Calculated properties

formula	system	method	remark	net magnetic moment of the simulation cell (spin only) [Bohr magnetons]	maximum local spin moment [Bohr magnetons]
laitakarite (Bi₄Se₃)	Fe replacing Bi (Fe_Bi) (3-fold site), doped with 25% iron	r2SCAN	doubtful: the moment doesn't fit the electron count, so bands are partly filled on this k-mesh	3.102	3.184